First-principles data

According to RPBE//rev-vdW-DF2, the reaction Ti(HI)(NH)* → Ti(NH)* + HI* on N/Ti-terminated TiN(100) (remark: the top lies below the separated reactants or products) has an activation barrier from the adsorbed reactant of 0.49 eV.
According to r²SCAN+rVV10, the reaction CH3* + H* → CH4(g) (recombinative desorption) at two bonded surface atoms (Ga-CH3 and N-H) on otherwise clean Al₀.₂₅Ga₀.₇₅N(10-10) surface (periodic surface cell, 1.29 nm²) (remark: one random arrangement of the alloy) has a Bader charge of the reacting Ga atom at the transition state of 1.65 e, a Bader charge of the reacting N atom at the transition state of -1.85 e, a Bader charge of the reacting H atom at the transition state of 0.34 e and a Bader charge of the reacting C atom at the transition state of -0.47 e.
At the r²SCAN ΔSCF on r²SCAN+rVV10 geometries level, a C atom (in C5O5W; bonded to O and W, and to 3 Co of the surface) of reacted W(CO)6 (split into C5O5W (on Co) and CO (on Co)) on adsorbate-free Co(0001) (at a coverage of 1.19/nm²) (remark: its lab check passed, but had no case like this; other products may be lower) shows a core-level C 1s binding energy (from the Fermi level, calibrated to one measured line) of 285.23 eV.
According to ωB97M-V//r²SCAN+rVV10, ZnMe2 adsorbed on bare Ge(100), with buckled dimers (p(2×2)) (coverage 0.78 per nm², reacted: split into ZnCH3 (on Ge) and CH3 (on Ge), 1 Zn-C bond opened) (remark: the same calculation in r2SCAN+rVV10 missed its lab check; other products may be lower) has a reactive adsorption energy from the gas (negative if exothermic) of -2.09 eV.
According to r2SCAN, the fcc-Cu(111)/FeB-structured HfSi(010) heterointerface (sequence from the lowest layer up, 12:2 near-coincidence of surface cells, strains within 2.3%, 1° rotation between one crystal's close-packed rows and the next's) (remark: this method missed its lab check; an idealized interface) has a work of adhesion (between the lower Cu and the upper HfSi) of 2.63 J/m².
At the LAK on r²SCAN geometries level, a Ga atom (bonded to 5 O; 3.69 Å from the defect) at an O vacancy (charge 0; the missing O was bonded to 3 In and 1 Ga; nearest metals In at 1.5 Å, In at 2.1 Å, Ga at 2.5 Å, In at 2.8 Å and Ga at 3.5 Å) in amorphous InGaZnO4 (remark: such values missed their lab check; a learned potential made the glass) shows a quadrupole coupling C_Q of ⁷¹Ga of -16.7 MHz.
At the r2SCAN level, the substitutional-interstitial Ti-O pair (Ti on the Cu site) in Cu [Fm-3m, no. 225] (4.12 Å pair in a 108-site cell, 1 host atom common to both first shells, O–Cu coordination number 6) shows a change in the relaxation volume on pairing of -0.1 Å³, a largest displacement of a host atom of 0.22 Å, a Bader charge of Ti of 1.39 e, a shortest Ti-Cu distance of 2.50 Å, a displacement of Ti off the lattice site of 0.05 Å and a Bader charge of O of -1.15 e.
At the LAK on r²SCAN geometries level, an O atom (bonded to 2 Ga and 1 Zn at 1.85 to 1.92 Å) (the highest in coupling of 3 such) in amorphous 1:3:2 indium-gallium-zinc oxide (defect-free, melt-quenched sample 7) (remark: such values missed their lab check; a learned potential made the glass) shows a quadrupole coupling C_Q of ¹⁷O of 5.44 MHz.
At the r²SCAN+rVV10 level, Si:Hf₀.₅Zr₀.₅O₂ in the antipolar Pbca phase, 6.25 cation% Si (epitaxially strained to the (111) plane of the polar phase at 0% biaxial strain, in its own lowest-energy orientation, single Hf₁₅Zr₁₅Si₂O₆₄ SQS) shows an effective coordination number of Si of 4.3, a mean bond length of Si of 1.725 Å, an effective coordination number of Hf of 6.7, a mean bond length of Hf of 2.133 Å, an effective coordination number of Zr of 6.7 and a mean bond length of Zr of 2.148 Å.
At the scalar-relativistic ωB97M-V level, the Te + Ba system (two neutral atoms in free space) (lowest state found, E(AB) − E(A) − E(B)) (remark: not checked against measurements) shows an interaction energy (1.4 Å apart) of 79.68 eV, an interaction energy (1.5 Å apart) of 56.70 eV, an interaction energy (1.6 Å apart) of 40.14 eV, an interaction energy (1.8 Å apart) of 19.63 eV, an interaction energy (2 Å apart) of 8.367 eV and an interaction energy (2.2 Å apart) of 2.122 eV.
At the transition-state theory on r²SCAN+rVV10 level, the reaction Hf(NEtMe)4 → Hf(NEtMe)3* + NEtMe* (with further changes of bonds, opening one of the surface's Si-O bonds; Hf(NEtMe)4 = tetrakis(ethylmethylamido)hafnium) on dehydrated surface of amorphous SiO₂ bearing strained, exposed Si centers and 1.4 free OH groups per square nanometer (supercell area 1.45 nm², p_gas = 10 Pa) (remark: this method missed its lab check on sticking probabilities; a higher saddle may lie on the way; an upper limit; no saddle was found; one patch of a glass that a learned potential made; the slab has a lower form) shows a log10 of the reaction probability per collision (250 °C) of 0.0.
At the r²SCAN+rVV10 level, Ag_6 on monolayer h-BN (lowest-energy 3D or upright configuration) shows a shortest Ag-Ag distance within the cluster of 2.65 Å, a shortest distance to a surface N atom of 2.97 Å, a net Bader charge on the cluster of 0.05 e, a net Hirshfeld spin moment on the cluster of 0.0 μB and an adhesion energy against the free cluster frozen in this shape (positive if bound) of 1.16 eV.
According to r²SCAN with HSE06 band edges, a Ba-for-Zr substitution in baddeleyite (O₂Zr) (remark: a further charge may be stable) has a lowest stable charge of -2 e.
According to B2GP-PLYP-D3(BJ)//ωB97X-D3(BJ), the gas-phase dissociative ionization e⁻ + PhOMe → Ph + OCH3⁺ (rearranged) + 2 e⁻ (parent molecule: anisole) (remark: this method's mean absolute error is over its lab check's limit) has a thermochemical threshold energy at 0 K of 11.47 eV.
According to ωB97M-V//ωB97X-D3(BJ), the gas-phase DEA reaction GeF₄(NH₃) + e⁻ → GeF₃(NH₃) + F⁻ (remark: not checked against measurements) has a thermochemical threshold energy at 0 K of 1.96 eV.
According to HSE06 on r²SCAN geometries, an O atom (bonded to 1 In and 3 Zn at 1.92 to 2.18 Å) in amorphous ternary oxide containing indium and zinc in a mole ratio of 1 to 2 (defect-free, melt-quenched sample 1) (remark: such values missed their lab check; a learned potential made the glass) has a quadrupole coupling C_Q of ¹⁷O of -2.77 MHz.
According to r²SCAN+SOC, IrZr₂ [I4/mcm, no. 140] (crystal structure from r2SCAN) (remark: the lattice has imaginary phonons at 295 K in one or more functionals) has a product ρλ of resistivity and mean free path (constant mean free path, along a) of 15.7 ×10⁻¹⁶ Ω m², a product ρλ of resistivity and mean free path (constant mean free path, along c) of 14.5 ×10⁻¹⁶ Ω m² and a product ρλ of resistivity and mean free path (constant mean free path, from the conductivity's mean over directions) of 15.3 ×10⁻¹⁶ Ω m².
According to optB88-vdW//rev-vdW-DF2, the reaction CH3C(C)CHC(C)CH3* → CH3C(C)CH* + CH3CC* on Ru(0001) precovered with 3.9 N per nm² (1.02 nm² cell) (remark: not checked against measurements; the layer rearranges into a higher form than its reference, and a lower one may exist; the search may have missed a lower arrangement of the layer) has a reaction energy (each species adsorbed separately) of 0.85 eV.
According to DD-PBE0, fluorine substituting for oxygen in amorphous indium zinc oxide with In:Zn = 1:3 (EF = EC, relative to ½F₂ and ½O₂, O site bonded in the pristine host to Zn at 1.95, 1.99 and 2.04 Å and In at 2.08 Å) (remark: a learned potential made the glass; not checked against measurements; one site in one model; may include the glass's own relaxation) has a formation energy (charge +1) of -0.59 eV.
According to PBEsol on HSE06 geometries, the model's 3 O atoms bonded to one C and one Si in the amorphous SiO2 in a stack of model 2 of SiO₂ on polar 4H-SiC surfaces (remark: atoms' shifts narrowly missed their lab check; one small model of the interface) has a mean initial-state O 1s binding-energy shift (relative to the mean line inside the amorphous SiO2) of 0.60 eV, a lowest initial-state O 1s binding-energy shift (relative to the mean line inside the amorphous SiO2) of 0.53 eV and a highest initial-state O 1s binding-energy shift (relative to the mean line inside the amorphous SiO2) of 0.65 eV.
At the ωB97X-D3(BJ) level, gaseous GeCl3(NHMe)⁻ (doublet, anion of: trichloro(methylamino)germane) shows a highest Hirshfeld spin population on one Cl atom of 0.21 and a Hirshfeld spin population on the methylamido ligand of 0.04.
According to PBE0-D3(BJ) on r²SCAN+rVV10 geometries, the reaction Si-N + H2O → Si-OH + H-N of one molecule with one Si-N bond in hydrogenated amorphous silicon carbonitride (a-SiCN:H, 39 at.% H, Si₃₆N₂₂C₂₈H₅₄ cell) (for cleavage of one 1.79 Å bond chosen for its low final-state energy, with attack on Si bound to 4 N and the leaving N bridging 3 Si at 112° and 127° to the cleaved bond) (remark: the glass is a bond-switching model) has a calculated gap of the cell at Γ (before the molecule comes) of 5.46 eV, a calculated gap of the cell at Γ (with the molecule beside it, before it reacts) of 5.34 eV, a calculated gap of the cell at Γ (at the transition state) of 5.47 eV and a calculated gap of the cell at Γ (in the product) of 5.45 eV.
At the PBEsol ΔSCF on r²SCAN+rVV10 geometries level, an S atom (in FS; bonded to F, and to 3 W of the surface) of reacted SF6 (split into FS (on W) and 5 × F (on W)) on adsorbate-free W(110) (at a coverage of 0.88/nm²) (remark: its lab check passed, but had no case like this; other products may be lower) shows a core-level S 2p3/2 binding energy (from the Fermi level, calibrated to one measured line) of 162.82 eV.
According to CCSD(T)//ωB97X-D3(BJ), electron-impact ion-pair formation from gas-phase Ga(SiH₃)₃ yielding Ga(SiH₃)₂⁺ and SiH₃⁻ (remark: not checked against measurements) has a thermochemical threshold energy at 0 K of 7.68 eV.
According to ωB97M-V//PBE0-D3(BJ), the gas-phase reaction SeF → Se + F has a bond dissociation enthalpy at 298 K of 333.8 kJ/mol, a Gibbs energy of reaction at 298 K and 1 bar of 304 kJ/mol, a Gibbs energy of reaction at 500 K and 1 bar of 283 kJ/mol and a Gibbs energy of reaction at 700 K and 1 bar of 261 kJ/mol.
According to LAK on r²SCAN geometries, an O atom (bonded to 1 Ga and 2 Zn at 1.86 to 2.00 Å) in amorphous ternary oxide containing gallium and zinc in a mole ratio of 1 to 2 (defect-free, melt-quenched sample 2) (remark: such values missed their lab check; a learned potential made the glass; the sign means little, as η is near 1) has a quadrupole coupling C_Q of ¹⁷O of 4.25 MHz.
According to rev-vdW-DF2, RuF5 adsorbed on Al-terminated RuAl(100) has a shortest bond from adsorbate Ru to surface Al of 2.73 Å, a shortest bond from adsorbate Ru to surface Ru of 3.08 Å, a shortest bond from adsorbate F to surface Al of 1.78 Å and a longest Ru-F bond length within the adsorbate of 2.11 Å.
At the CCSD(T)//ωB97X-D3(BJ) level, the gas-phase dissociation GaH2(AsH3) → GaH2 + AsH3 (remark: not checked against measurements) shows a bond dissociation energy at 0 K of 0.34 eV.
According to LAK with a full core hole on r²SCAN geometries, an O atom (neighbours In at 2.08 Å (which has 5 O), In at 2.11 Å (5 O), In at 2.11 Å (6 O)) in amorphous 2:1:2 indium-gallium-zinc oxide (pristine, quenched model 2, 1 eV broadening, energies calibrated against the measured ZnO peak) (remark: such values missed their lab check; a learned potential made the glass) has an onset of the O K-edge absorption (where the cross-section reaches 0.25 Mb) of 531.18 eV, a centroid of the O K-edge absorption (over 528 to 548 eV) of 538.23 eV, a peak energy of the O K-edge absorption (1st of 3 peaks) of 533.2 eV, a peak energy of the O K-edge absorption (2nd of 3 peaks) of 537.3 eV and a peak energy of the O K-edge absorption (3rd of 3 peaks) of 539.8 eV.
According to r²SCAN-D4//ωB97X-D3(BJ), gaseous MoF (name: molybdenum monofluoride) (remark: not checked against measurements; a ground state's spin is unsure) has an adiabatic electron affinity of 0.61 eV and an anion vertical detachment energy of 0.64 eV.
At the DLPNO-CCSD(T)/CBS//B3LYP-D4 plus ωB97M-V/SMD solvation level, Si–Ge bond oxidation in SiH₂F-GeH₃ (SiGe model cluster) by aqueous HO₂⁻ (3 extra explicit H2O, [etchant] = 1 M, multistep oxidation pathway) (remark: this method missed its lab check; no saddle was found, so a constrained structure stands in for it; in ωB97M-V/SMD it lies below a neighboring minimum, so is no barrier from that side) shows a Gibbs energy of the first transition state relative to the separated reactants (Si-O forms, 25 °C) of 16.7 kJ/mol.
At the harmonic transition-state theory on rev-vdW-DF2 level, the reaction TaH2Cp2* → TaHCp2* + H* on Si-terminated TaSi2(10-12) (remark: this method missed its lab check on barriers; the barrier may be too low, as DFT didn't follow the whole path; the barrier may be far too high, as the path may not begin at the reactant's lowest pose) shows a log10 of the forward rate constant in s⁻¹ (200 °C) of 4.8, a log10 of the forward rate constant in s⁻¹ (300 °C) of 6.3, a log10 of the forward rate constant in s⁻¹ (400 °C) of 7.4 and a log10 of the backward rate constant in s⁻¹ (300 °C, per site at unit coverages) of 6.6.